Task: estimate the r²SCAN+rVV10 result for a vertical GeI2/PtSe2 heterostructure of monolayers.
Answer: interlayer binding energy 12.0 meV Å⁻², separation between the two sheets 3.62 angstrom and interface dipole barrier -0.110 eV

Task: estimate the r²SCAN+rVV10 result for SrF2(111)/MgO2H2(0001).
Answer: work of separation W_sep 0.395 J m⁻², d_min (film–substrate) 1.67 angstrom and potential step due to the interface dipole 0.993 eV

Q: What does r2SCAN give for Ti6Sn2O (titanium tin oxide) [P-3m1, trigonal]?
A: The bulk modulus is 132 GPa.

Q: What does r²SCAN+rVV10 with HSE06 band edges give for NaCl(100) on a NdOBr(001) substrate, coincidence cell 2 (remark: 4f levels left out)?
A: The valence band lineup (NaCl measured from NdOBr) is 0.240 eV and the conduction band lineup (NaCl measured from NdOBr) is 1.43 eV.

Task: estimate the r²SCAN+rVV10 result for Pt(111)/rhombohedral GeTe(11-20).
Answer: d_min (film–substrate) 2.37 angstrom and potential step due to the interface dipole 1.08 eV

Task: estimate the r2SCAN result for Cr4ZnAsS4 [P3m1, trigonal].
Answer: heat of formation -0.7 eV per atom

Task: estimate the r²SCAN+rVV10 result for Fm-3m SrF2(111) on Fm-3m ZrO2(110), fit 2.
Answer: work of separation W_sep 1.28 J m⁻², d_min (film–substrate) 2.16 angstrom and potential step due to the interface dipole -0.190 eV

Q: What does r²SCAN+rVV10 give for F-43m AlAs(100) on F-43m BeTe(100), fit 2?
A: The work of separation W_sep is 2.68 J m⁻², the d_min (film–substrate) is 2.25 angstrom and the potential step due to the interface dipole is -0.371 eV.